Q: What does DFT (r2SCAN) give for B9C7N8 (space group R3m, No. 160)?
A: The bulk modulus B_0 is 130 GPa.